Formula	Symmetry	Method	E_form [eV atom⁻¹]
Rb2K3PuO6	C2/m	DFT-r2SCAN	-2.08
Sc2ZrCo5B2	P4/mbm	DFT-r2SCAN	-0.42